nitrided SiO2 on 4H-SiC(11-20), C atom (bonded to 1 H at 1.08 Å and 3 Si at 1.85 to 1.89 Å; bonded to the added H; 2.2 Å into the 4H-SiC from the interface) at a Si vacancy with added 4 H (charge 0; 1.9 Å into the 4H-SiC from the interface) in a stack | HSE06 (remark: one small model of the interface) | C IAO charge (ground state): -1.02 e